First-principles data

ordered Zr0.5Ti1.5Cu in #99 was studied in DFT (r2SCAN), where its real part of the dielectric function at 633 nm equals -0.24 and its absorptive part ε_2 of the complex permittivity for 633 nm light equals 30.

Within DFT (r2SCAN), Ga2Sn in I4/mmm is found to have a real part of the dielectric function at 633 nm of -53 and an absorptive part ε_2 of the complex permittivity for 633 nm light of 21.

Within DFT (r2SCAN), NiRh4Zn5 in #123 is found to have a real part of the dielectric function at 633 nm of -2.7 and an absorptive part ε_2 of the complex permittivity for 633 nm light of 14.

ZrFe4Ga in #216 was studied in DFT (r2SCAN), where its real part of the dielectric function at 633 nm equals 3.3 and its absorptive part ε_2 of the complex permittivity for 633 nm light equals 25.

Sr3YMg4 in #123 was studied in DFT (r2SCAN), where its real part of the dielectric function at 633 nm equals -3.5 and its absorptive part ε_2 of the complex permittivity for 633 nm light equals 10.

Within r2SCAN+rVV10, Ta2PdS6 in #12 is found to have a real part of the dielectric function at 633 nm of 12 and an absorptive part ε_2 of the complex permittivity for 633 nm light of 5.1.

Within DFT (r2SCAN), Pt2B in #58 is found to have a real part of the dielectric function at 633 nm of 4.2 and an absorptive part ε_2 of the complex permittivity for 633 nm light of 16.

LaPdCuSn2 in P21/m was studied in DFT (r2SCAN), where its real part of the dielectric function at 633 nm equals -2.5 and its absorptive part ε_2 of the complex permittivity for 633 nm light equals 15.

Sr2PdAuSb2 in #187 was studied in r2SCAN+rVV10, where its real part of the dielectric function at 633 nm equals 7.2 and its absorptive part ε_2 of the complex permittivity for 633 nm light equals 12.

Within DFT (r2SCAN), ScCuAuAl in F-43m is found to have a real part of the dielectric function at 633 nm of -5.0 and an absorptive part ε_2 of the complex permittivity for 633 nm light of 17.

ZrPdAu2 in #59 was studied in DFT (r2SCAN), where its real part of the dielectric function at 633 nm equals 4.8 and its absorptive part ε_2 of the complex permittivity for 633 nm light equals 14.

Cr6RuSi in #200 was studied in DFT (r2SCAN), where its real part of the dielectric function at 633 nm equals 3.6 and its absorptive part ε_2 of the complex permittivity for 633 nm light equals 35.

Y2NiIrSi4 in #38 was studied in DFT (r2SCAN), where its real part of the dielectric function at 633 nm equals 2.7 and its absorptive part ε_2 of the complex permittivity for 633 nm light equals 14.

Within DFT (r2SCAN), Ca2Ag3InAl4 in #115 is found to have a real part of the dielectric function at 633 nm of -3.8 and an absorptive part ε_2 of the complex permittivity for 633 nm light of 14.

Within DFT (r2SCAN), CoS2 in Pa-3 is found to have a real part of the dielectric function at 633 nm of 13 and an absorptive part ε_2 of the complex permittivity for 633 nm light of 6.6.

Within DFT (r2SCAN), CaMg9Ag3 in #12 is found to have a real part of the dielectric function at 633 nm of -17 and an absorptive part ε_2 of the complex permittivity for 633 nm light of 12.

HfNb2Ga in #63 was studied in DFT (r2SCAN), where its real part of the dielectric function at 633 nm equals -4.3 and its absorptive part ε_2 of the complex permittivity for 633 nm light equals 24.

Sc4SnC2Bi in P-6m2 was studied in DFT (r2SCAN), where its real part of the dielectric function at 633 nm equals 0.06 and its absorptive part ε_2 of the complex permittivity for 633 nm light equals 19.

Sc2MgAg in Fm-3m was studied in DFT (r2SCAN), where its real part of the dielectric function at 633 nm equals 2.8 and its absorptive part ε_2 of the complex permittivity for 633 nm light equals 12.

Within r2SCAN+U, TmFe2O4 in #12 is found to have a real part of the dielectric function at 633 nm of 4.1 and an absorptive part ε_2 of the complex permittivity for 633 nm light of 0.69.

Within DFT (r2SCAN), V12Rh3Ir in Pmmm is found to have a real part of the dielectric function at 633 nm of -12 and an absorptive part ε_2 of the complex permittivity for 633 nm light of 43.

ZrTi2Ir2In3 in #38 was studied in DFT (r2SCAN), where its real part of the dielectric function at 633 nm equals -2.1 and its absorptive part ε_2 of the complex permittivity for 633 nm light equals 26.

Y3HfRu4 in #166 was studied in DFT (r2SCAN), where its real part of the dielectric function at 633 nm equals 0.44 and its absorptive part ε_2 of the complex permittivity for 633 nm light equals 15.

LaScSn in #139 was studied in DFT (r2SCAN), where its real part of the dielectric function at 633 nm equals 2.5 and its absorptive part ε_2 of the complex permittivity for 633 nm light equals 16.